Computed values

Crystal & Symmetry & System & Theory & Density of states within about 0.2 eV of the Fermi energy [states/eV per atom] \\
\hline
tetragonal Ir1 La1 P2 Ru1 & P4/nmm & (100) surface, 6.3 Å thin film & vdW-DF-C09 & 0.819 \\
hexagonal Al6 Ge2 Rh1 & P$\bar{6}$2m & (10$\bar{1}$0) surface, 5.8 Å thin film & r2SCAN+SOC & 0.349 \\